DFT results

Calculations on the 180-degree domain wall lying in (010) in ferroelectric Pca21 HfO2 (no reversal of the tetragonal pattern, polar layers displaced by half a cell, a strained -1.5% and b strained 0% in the plane normal to the polar axis) with PBEsol (remark: not checked against measurements) yield a domain wall energy of 370 mJ/m², an E_m of the whole wall for one step, with O retained in its cation tetrahedron of 121.4 mJ/m² and a polarization discontinuity across the wall, O retained in its cation tetrahedron of 113.1 μC/cm².
Calculations on wurtzite ZnO, 180° domain wall, (21-30) wall plane (IDB*, kink density 1 per 2.5 cells, wall displacement via kink migration, ε_xx = ε_yy = +2% with z along the polar axis) with PBEsol (remark: not checked against measurements) yield a domain wall energy of 157.9 mJ/m², an E_a for one-step motion of the whole domain wall, per unit area of 64.7 mJ/m² and a ΔP across the domain wall of 153.9 μC/cm².
Calculations on the 180° domain wall on (10-10) in wurtzite GaN (the zigzag inversion boundary IDB*, at +3% biaxial strain across the polar axis) with HSE06 on r2SCAN+rVV10 geometries (remark: not checked against measurements) yield a domain wall energy of 260.7 mJ/m² and an E_a for one-step motion of the whole domain wall, per unit area of 445.0 mJ/m².
With r2SCAN+rVV10, we obtain for the 180° domain wall on (11-20) in wurtzite Al0.333Sc0.333Ga0.333N (the armchair inversion boundary, one random arrangement of 240 sites) (remark: not checked against measurements) a domain wall energy of 215 mJ/m² and an average activation energy per unit wall area for moving a flat domain wall by one step of 199 mJ/m².
With LDA on r2SCAN+rVV10 geometries, we obtain for the 180-degree domain wall lying in (100) in ferroelectric Pca21 Hf0.5Zr0.5O2 (with the tetragonal pattern reversed and the polar layers in register, cations ordered in planes that alternate along b) (remark: not checked against measurements) a domain wall energy of 232.1 mJ/m² and an activation energy for concerted one-step motion of the full wall with oxygen crossing the cation plane of 60.5 mJ/m².
Calculations on wurtzite AlN, 180° domain wall, (10-10) wall plane (zigzag 180° wall with IDB* atomic structure, -1% biaxial strain ⊥ P_s) with PBEsol (remark: not checked against measurements) yield a domain wall energy of 265.2 mJ/m², an E_a for one-step motion of the whole domain wall, per unit area of 549.3 mJ/m² and a ΔP across the domain wall of 277.3 μC/cm².
Calculations on the 180-degree domain wall lying in (100) in ferroelectric Pca21 ZrO2 (tetragonal distortion pattern preserved, polar layers aligned, strain perpendicular to the polar axis of 0% along a and +1.5% along b) with PBEsol (remark: not checked against measurements) yield a domain wall energy of 162.2 mJ/m², an E_m of the whole wall for one step, with O retained in its cation tetrahedron of 79.4 mJ/m² and a polarization discontinuity across the wall, O retained in its cation tetrahedron of 103.7 μC/cm².
With r2SCAN+rVV10, we obtain for wurtzite Al0.083Ga0.917N, 180° domain wall, (21-30) wall plane (IDB* inversion domain boundary, kinks every 2½ unit cells, wall step by motion of these kinks, one realization of random disorder on 216 sites) (remark: not checked against measurements) a domain wall energy of 387 mJ/m².
Calculations on wurtzite Al0.833Sc0.083Ga0.083N, 180° domain wall, (11-20) wall plane (armchair-type inversion domain boundary, one disorder realization with 240 sites) with LDA on r2SCAN+rVV10 geometries (remark: not checked against measurements) yield a domain wall energy of 285 mJ/m² and an average activation energy per unit wall area for moving a flat domain wall by one step of 281 mJ/m².
Calculations on the 180° domain wall on (10-10) in wurtzite MgSe (the zigzag inversion boundary IDB*, at +3% biaxial strain across the polar axis) with r2SCAN+rVV10 (remark: not checked against measurements) yield a domain wall energy of 61 mJ/m², an E_a for one-step motion of the whole domain wall, per unit area of 123.0 mJ/m², an electric field at which the barrier to whole-wall motion vanishes at 0 K of 15 MV/cm and a ΔP across the domain wall of 89.6 μC/cm².
Calculations on wurtzite BeO, 180° domain wall, (21-30) wall plane (IDB*, kink density 1 per 2.5 cells, wall displacement via kink migration, ε_xx = ε_yy = -2% with z along the polar axis) with PBEsol (remark: not checked against measurements) yield a domain wall energy of 276.1 mJ/m², an E_a for one-step motion of the whole domain wall, per unit area of 211.4 mJ/m² and a ΔP across the domain wall of 260.5 μC/cm².
With PBEsol, we obtain for wurtzite InN, 180° domain wall, (10-10) wall plane (zigzag 180° wall with IDB* atomic structure, -2% biaxial strain ⊥ P_s) (remark: not checked against measurements; one structure has almost no gap) a domain wall energy of 229.6 mJ/m² and an E_a for one-step motion of the whole domain wall, per unit area of 444.5 mJ/m².